Task: estimate the rev-vdW-DF2 result for a 1T-palladium ditelluride(10-10) slab (10.6 Å film) (remark: doubtful).
Answer: density of states within about 0.2 eV of the Fermi level 0.328 states/eV per atom

Task: estimate the PBE result for a tetragonal TaTiRu2(110) slab in P4/mmm (6.6 Å film).
Answer: density of states within about 0.2 eV of the Fermi level 0.815 states/eV per atom

Task: estimate the PBEsol result for the (100) surface of TiCrSi2 in Imm2 (7.4 Å film) (remark: doubtful).
Answer: density of states within about 0.2 eV of the Fermi level 0.729 states/eV per atom

Q: What does PW91 give for CaSr3 in Pm-3m?
A: The density of states within about 0.2 eV of the Fermi level is 1.065 states/eV per atom and the mean Fermi velocity is 2.666 10⁵ m/s.

Q: What does PBEsol give for a thin (110)-oriented layer of Mo (molybdenum) (about 9 Å thick, with Nb for the outermost Mo)?
A: The density of states within about 0.2 eV of the Fermi level is 0.733 states/eV per atom.

Q: What does PBE give for a (111)-oriented surface of cubic Au (gold) in Im-3m (13.1 Å film)?
A: The density of states within about 0.2 eV of the Fermi level is 0.257 states/eV per atom.

Q: What does PBEsol give for a trigonal CoCu2(0001) slab in P-3m1 (12.7 Å film)?
A: The density of states within about 0.2 eV of the Fermi level is 0.904 states/eV per atom, the spin polarisation near the Fermi level is -60.85 % and the largest spin moment on one atom is 1.610 μB.

Q: What does r2SCAN+rVV10 give for an orthorhombic VWSi4(100) slab in Cmmm (11.2 Å film)?
A: The density of states within about 0.2 eV of the Fermi level is 0.595 states/eV per atom.

Q: What does PBE give for a hexagonal YGa2(11-20) slab in P6/mmm (10.6 Å film) (remark: doubtful)?
A: The density of states within about 0.2 eV of the Fermi level is 0.717 states/eV per atom.

Task: estimate the PBEsol result for a trigonal Zr2NbN3(10-10) slab in P-3m1 (11.1 Å film).
Answer: density of states within about 0.2 eV of the Fermi level 0.456 states/eV per atom

Q: What does r2SCAN+D3(BJ) give for a nanosheet of monoclinic MoSeTe in P21/m (1 layer)?
A: The density of states within about 0.2 eV of the Fermi level is 0.322 states/eV per atom.

Task: estimate the PBE result for a thin (010)-oriented layer of Zr3RuW2Si3 (about 12 Å thick ({10-10} on the underlying hexagonal axes), with Ti for the outermost Si).
Answer: density of states within about 0.2 eV of the Fermi level 0.895 states/eV per atom

Q: What does AM05 give for a tetragonal FeNi2(110) slab in I4/mmm (8.9 Å film)?
A: The density of states within about 0.2 eV of the Fermi level is 1.000 states/eV per atom and the largest spin moment on one atom is 3.017 μB.

Task: estimate the r2SCAN result for an orthorhombic ordered Hf0.5Ti0.5Si2(010) slab in Amm2 (3.6 Å film).
Answer: density of states within about 0.2 eV of the Fermi level 0.803 states/eV per atom

Q: What does LDA give for monoclinic SbP2 in P21/m?
A: The density of states within about 0.2 eV of the Fermi level is 0.392 states/eV per atom.

Task: estimate the PBEsol result for an orthorhombic Zr2Ti2VN5(010) slab in Imm2 (4.4 Å film).
Answer: density of states within about 0.2 eV of the Fermi level 0.613 states/eV per atom, spin polarisation near the Fermi level 3.59 % and largest spin moment on one atom 0.291 μB

Task: estimate the LDA result for a nanosheet of orthorhombic NiGaS2Br2 in Pmm2 (1 layer) (remark: doubtful).
Answer: density of states within about 0.2 eV of the Fermi level 0.492 states/eV per atom and largest spin moment on one atom 0.032 μB

Q: What does r2SCAN+rVV10 give for the (11-20) surface of WC-type NbN in P-6m2 (8.8 Å film)?
A: The density of states within about 0.2 eV of the Fermi level is 0.531 states/eV per atom.

Q: What does PW91 give for a thin (111)-oriented layer of CoSi2 (cobalt disilicide) (about 12 Å thick, with Cu for the outermost Si) (remark: doubtful)?
A: The density of states within about 0.2 eV of the Fermi level is 0.438 states/eV per atom.

Q: What does PBEsol give for the (100) surface of Hf2CN in C2/m (9.7 Å film)?
A: The density of states within about 0.2 eV of the Fermi level is 0.370 states/eV per atom.

Q: What does PBE give for the (100) surface of RbNiFeAs2 in I-4m2 (7.6 Å film) (remark: doubtful)?
A: The density of states within about 0.2 eV of the Fermi level is 0.586 states/eV per atom.

Q: What does r2SCAN+rVV10 give for a monoclinic Pd2Au3Ag(010) slab in C2/m (12.8 Å film) (remark: doubtful)?
A: The density of states within about 0.2 eV of the Fermi level is 0.370 states/eV per atom.

Task: estimate the LDA result for rhombohedral Cu4Al in R-3m.
Answer: density of states within about 0.2 eV of the Fermi level 0.294 states/eV per atom

Q: What does PBE+D4 give for a monoclinic Mg2ZnSi2(001) slab in P2/c (16.7 Å film)?
A: The density of states within about 0.2 eV of the Fermi level is 0.218 states/eV per atom.

Q: What does PBEsol give for a (0001) film of TaGe2 (about 11 Å thick, with As for the outermost Ge)?
A: The density of states within about 0.2 eV of the Fermi level is 0.331 states/eV per atom.

Task: estimate the PBE result for a thin (110)-oriented layer of CoAl (cobalt monoaluminide) (about 8 Å thick).
Answer: density of states within about 0.2 eV of the Fermi level 0.747 states/eV per atom

Task: estimate the r2SCAN+rVV10 result for an orthorhombic CrTiHfN3(010) slab in Imm2 (8.6 Å film).
Answer: density of states within about 0.2 eV of the Fermi level 0.224 states/eV per atom, spin polarisation near the Fermi level -48.23 % and largest spin moment on one atom 3.390 μB

Task: estimate the PBEsol result for tetragonal AlCu in P4/mmm.
Answer: density of states within about 0.2 eV of the Fermi level 0.309 states/eV per atom and mean Fermi velocity 9.537 10⁵ m/s

Q: What does r2SCAN give for monoclinic CSi4 in C2/m?
A: The density of states within about 0.2 eV of the Fermi level is 0.060 states/eV per atom.

Q: What does PBE give for a (110) film of InPbTe2 (about 13 Å thick ({100} on the underlying cubic axes), with Sr for the outermost Pb) (remark: doubtful)?
A: The density of states within about 0.2 eV of the Fermi level is 0.312 states/eV per atom.

Task: estimate the PBEsol result for eta-AuSn4 in Ccce.
Answer: density of states within about 0.2 eV of the Fermi level 0.423 states/eV per atom

Q: What does RPBE give for a thin (11-20)-oriented layer of PdAu (about 8 Å thick ({110} on the underlying cubic axes), with Pt for the outermost Pd)?
A: The density of states within about 0.2 eV of the Fermi level is 1.054 states/eV per atom.